With r2SCAN+rVV10, we obtain for NiNb2S6 (space group C2/m) a ΔEf of -1.05 eV per atom. Calculations on the VPt₇ (1 0 0) surface (space group I4/mmm, no. 139) (slab thickness = 9.7 Å) with MS1 yield a magnetization M of 0.05 Bohr magnetons per atom. Calculations on a neutral P monovacancy (VP) (site 4 of 6) in Ga₇P₆Sb (space group R3m, no. 160) (42 atoms per supercell) with r2SCAN+D3(BJ) yield a computed gap between the highest occupied and lowest unoccupied levels of 0.000 eV. With MS-PBEl, we obtain for the (010) surface of Mg2ZnSi (space group Amm2) (11.7 Å film) a work function of 3.87 eV. Calculations on SnBiSbTe₄ (space group P2/m, no. 10) with LAK yield a direction-averaged hole mass mh (harmonic mean) of 0.122 mₑ. With r²SCAN, we obtain for Al-site Cd (CdAl) in ScCr₂AlS₆ (space group R3, no. 146) (substitution level 1/4) a net spin magnetisation per cell of 23 μ_B and a largest atomic spin magnetic moment of 2.883 μ_B. With r²SCAN, we obtain for the half-Heusler HfRuSb (1 1 0) surface (slab thickness = 13.2 Å) an electronic DOS in a window of about ±0.2 eV centered on the Fermi energy of 0.886 states/eV per atom. With PET-MAD-S 1.6 (machine-learned potential), we obtain for Sr-site K (KSr) in SrP₄ (space group P-1, no. 2) (substitution level 1/6) a substitutional energy of 1.84 eV. With v2-sregTM, we obtain for the BaY₂O₂ (1 0 1) surface (space group I4/mmm, no. 139) (slab thickness = 7.7 Å) an electronic DOS in a window of about ±0.2 eV centered on the Fermi energy of 0.607 states/eV per atom. With r²SCAN, we obtain for As substituting for Se (site 3 of 3) in Cu2CdGeSe4 (space group Pmn21) (1 in 16) a cell parameter a of 8.097 angstrom, a lattice constant b of 6.874 angstrom, a unit-cell edge length c of 6.632 angstrom, a mean dopant–neighbour distance over the 4 closest atoms of 2.410 angstrom and a volume change per atom of -0.154 %. Calculations on KHS (space group Pmc2₁, no. 26) with GW (G₀W₀@HSE06) yield a computed band gap of 5.99 eV. Calculations on the Ni₈N (1 1 1) surface (space group Fm-3m, no. 225) (slab thickness = 8.2 Å) with HISS (remark: doubtful: this k-mesh is coarse for a metal) yield a work function of 4.46 eV.